Simulation summary

With HSE06+rVV10 on r2SCAN+rVV10 geometries, we obtain for lone tungsten adatom on suspended monolayer graphene with a subnanometre one-ring pore (six C atoms removed) whose 6 edge atoms are each capped by one hydrogen atom (remark: the same calculation in r2SCAN+rVV10 missed its lab check) a transition-state energy for penetration relative to the free atom of -0.51 eV and an energy relative to an adatom on the pristine sheet at the transition state for passing through of 0.04 eV.